CuNiV4O12 (space group C2)
functional: r²SCAN+U
number of 3d electrons per copper atom in filled states: 9.1
occupied Cu 3d band center relative to the valence band maximum: -3.25 eV
number of 3d electrons per nickel atom in filled states: 8.1
occupied Ni 3d band center relative to the valence band maximum: -2.30 eV
number of 3d electrons per vanadium atom in filled states: 2.9
occupied V 3d band center relative to the valence band maximum: -3.47 eV